First-principles data

| Formula | Case | Functional | Remark | Calculated mean in-gap impurity-band position ⟨EIB⟩ − E_VBM (minority spin) [eV] | Calculated bottom of the in-gap minority-spin impurity band, measured from the valence band maximum [eV] | Calculated energy from the top of the valence band to the top of the minority-spin impurity band within the bandgap [eV] | Occupancy of the minority-spin in-gap impurity band [%] | Ca character of the minority-spin in-gap impurity band [%] | Fraction of the minority-spin in-gap impurity band localized on the nearest neighbors of Ca [%] |
|---|---|---|---|---|---|---|---|---|---|
| GaN (P63mc) with Ca on 6.25% of the Ga sites (2.7×10²¹ cm⁻³) | periodic array of neutral dopants, at the undoped r2SCAN lattice, no spin-orbit coupling | LAK on r2SCAN geometries | not checked against measurements; the valence band edge is ill-defined | 0.30 | 0.06 | 0.47 | 50 | 10 | 70 |